Calculated properties

compound; system; method; remark; electric quadrupole coupling constant C_Q of the O-17 nucleus [MHz]
low-density amorphous InGaZnO4 (5.24 g/cm³); "O atom (bonded to 2 Ga and 1 Zn; 2.88 Å from the defect) at interstitial H (charge -1; as H on metal; nearest metals Ga at 1.6 Å, Zn at 2.4 Å, Zn at 2.4 Å, Zn at 2.8 Å and In at 3.0 Å)"; HSE06 on r2SCAN geometries; "such values missed their lab check; a learned potential made the glass; usually not the lowest form at this charge"; 4.16